compound & space group & system & functional & calculated energy band gap [eV] \\
\hline
K₂NaSbO₄ & I4̄ & (100)-oriented surface, 12.2 Å thin film & HSE06 & 4.27 \\